Relaxed structures from a DFT study of these cases:
- interstitial O in Ti5Si3 (P63/mcm)
- interstitial O next to a vacancy of Ti in Ti5Si3 (P63/mcm)
- off-center O on Si's site in Ti5Si3 (P63/mcm)
- O at a vacancy of Si near Si on Ti's site in Ti5Si3 (P63/mcm)

They can include metastable forms and reference structures, such as a clean host or a free molecule. Learned potentials proposed many of the starting structures, and made any amorphous part.

A periodic cell (OSi72Ti119), relaxed in r2SCAN:
192
Lattice="14.8872 0 0 -7.4436 12.8927 0 0 0 15.3462" pbc="T T T"
Ti 11.15 2.144 -0.001
Ti 3.636 2.237 0.04
Ti 7.456 4.292 -0.001
Ti -3.718 10.736 0.003
Ti 0.178 4.268 0.138
O 2.688 4.715 0.719
Si 13.412 2.524 1.246
Ti 4.593 4.851 1.219
Si -0.758 6.443 1.244
Ti 1.903 6.432 1.223
Si 2.918 0.004 1.251
Ti 5.579 0.008 1.298
Si 10.351 0.005 1.293
Ti 13.028 0.004 1.281
Ti 0.88 1.518 1.298
Ti 8.351 1.619 1.266
Si 5.939 2.557 1.283
Si 9.713 3.919 1.293
Ti -2.782 4.839 1.302
Si 6.63 6.44 1.261
Ti 9.3 6.439 1.28
Ti -2.777 8.03 1.268
Ti 4.65 8.067 1.265
Si -5.17 8.958 1.279
Si 2.257 8.975 1.272
Si -1.46 10.365 1.301
Si 5.986 10.366 1.277
Ti -6.507 11.273 1.276
Ti 0.929 11.279 1.273
Ti 3.69 2.105 2.584
Ti 11.189 2.16 2.56
Si -0.043 4.199 2.588
Ti 7.441 4.303 2.552
Ti 0.005 8.549 2.55
Ti 7.445 8.586 2.554
Ti -3.729 10.747 2.558
Ti 3.72 10.738 2.554
Ti 6.504 1.616 3.837
Ti 13.936 1.591 3.843
Si 1.458 2.49 3.825
Si 8.898 2.524 3.821
Si 5.156 3.922 3.767
Ti 10.239 4.839 3.835
Ti -1.851 6.441 3.821
Si 0.807 6.443 3.82
Ti 5.568 6.441 3.82
Si 8.243 6.441 3.845
Ti 2.797 8.031 3.817
Ti 10.238 8.048 3.837
Si -2.259 8.963 3.815
Si 5.177 8.965 3.83
Si 1.458 10.352 3.824
Si 8.901 10.354 3.841
Ti -0.931 11.273 3.848
Ti 6.512 11.281 3.833
Ti -5.595 12.871 3.836
Ti 1.852 12.886 3.842
Si 4.514 12.886 3.83
Si 12.602 3.902 3.859
Ti 2.766 4.78 3.928
Si -2.917 12.883 3.852
Ti 11.151 2.136 5.119
Ti 3.731 2.151 5.114
Ti 0.006 4.288 5.056
Ti 7.425 4.284 5.107
Ti -0.002 8.592 5.113
Ti 7.439 8.591 5.114
Ti -3.717 10.73 5.115
Ti 3.718 10.739 5.112
Ti 13.028 0.001 6.386
Ti 0.931 1.615 6.366
Ti 8.375 1.607 6.392
Si -1.456 2.528 6.381
Si 5.986 2.52 6.406
Si 2.252 3.911 6.425
Si 9.702 3.92 6.394
Ti -2.787 4.826 6.374
Ti 4.64 4.83 6.373
Si -0.8 6.433 6.382
Ti 1.857 6.431 6.363
Si 6.633 6.439 6.381
Ti 9.298 6.443 6.397
Ti -2.789 8.047 6.385
Ti 4.653 8.055 6.388
Si 2.265 8.962 6.387
Si 9.708 8.967 6.393
Si -1.458 10.36 6.401
Si 5.983 10.364 6.393
Ti 0.931 11.274 6.393
Ti 8.373 11.274 6.393
Si -4.529 12.885 6.39
Ti -1.862 12.886 6.4
Si 2.916 12.888 6.396
Ti 3.72 2.139 7.671
Ti 11.171 2.151 7.673
Ti -0.01 4.292 7.663
Ti 7.446 4.298 7.671
Ti 0.001 8.587 7.67
Ti 7.444 8.589 7.67
Ti -3.723 10.744 7.675
Ti 3.718 10.74 7.67
Si 11.973 0.001 8.948
Ti -0.928 1.614 8.949
Si 1.457 2.53 8.944
Si 5.18 3.917 8.943
Si 0.803 6.439 8.938
Ti 5.585 6.444 8.945
Ti 2.791 8.054 8.947
Si -2.264 8.971 8.947
Si 5.18 8.97 8.946
Ti 6.513 11.278 8.95
Ti 1.858 0.001 8.953
Si 4.526 0.001 8.963
Ti 6.514 1.613 8.958
Si 8.907 2.524 8.952
Si -2.258 3.922 8.956
Ti 2.79 4.833 8.959
Ti 10.238 4.835 8.956
Ti -1.858 6.443 8.954
Si 8.25 6.445 8.957
Ti -4.654 8.059 8.952
Si -5.985 10.368 8.951
Si 1.457 10.363 8.956
Ti -0.932 11.279 8.955
Ti 1.864 12.89 8.952
Ti 3.719 2.156 10.237
Ti 11.174 2.153 10.236
Ti 0.005 4.303 10.238
Ti 7.447 4.293 10.23
Ti -0.004 8.588 10.23
Ti 7.446 8.6 10.228
Ti -3.721 10.746 10.235
Ti 3.726 10.749 10.227
Si 2.915 0.009 11.512
Ti 5.575 0.005 11.531
Si 10.366 0.009 11.514
Ti 13.032 0.005 11.51
Ti 0.937 1.624 11.519
Ti 8.374 1.617 11.512
Si -1.445 2.534 11.52
Si 5.979 2.529 11.518
Si 2.264 3.929 11.517
Si 9.714 3.923 11.519
Ti -2.78 4.832 11.534
Ti 4.658 4.842 11.491
Si -0.797 6.44 11.529
Si 6.644 6.449 11.493
Ti 9.309 6.448 11.509
Ti 1.862 6.455 11.494
Ti -2.787 8.055 11.507
Ti 4.654 8.06 11.503
Si -5.175 8.975 11.513
Si 2.264 8.98 11.493
Si -1.458 10.37 11.516
Si 5.987 10.369 11.512
Ti -6.51 11.282 11.51
Ti 0.931 11.289 11.508
Ti 3.715 2.165 12.82
Ti 11.186 2.164 12.799
Ti 0.018 4.301 12.833
Ti 7.447 4.302 12.788
Ti 0.005 8.6 12.786
Ti 7.447 8.591 12.785
Ti 3.72 10.747 12.784
Ti -3.719 10.759 12.795
Ti 5.598 6.456 14.044
Ti 2.787 8.076 14.048
Si 4.509 0.026 14.119
Ti 9.305 0.007 14.069
Ti 6.515 1.615 14.073
Ti 13.951 1.606 14.084
Si 1.438 2.5 14.057
Si 8.907 2.532 14.057
Si -2.211 3.919 14.141
Si 5.197 3.927 14.057
Ti 10.264 4.837 14.082
Ti 2.816 4.883 14.068
Ti -1.852 6.449 14.088
Si 8.261 6.442 14.07
Si 0.792 6.462 14.067
Ti -4.648 8.059 14.066
Si -2.264 8.977 14.054
Si 5.18 8.976 14.062
Si -5.983 10.362 14.063
Si 1.454 10.38 14.062
Ti -0.937 11.298 14.077
Ti 6.517 11.286 14.071
Ti -5.589 12.883 14.068
Si 4.526 12.891 14.06
Ti -0.005 8.624 15.335
Ti 7.445 8.592 15.342
Ti 3.717 10.748 15.344
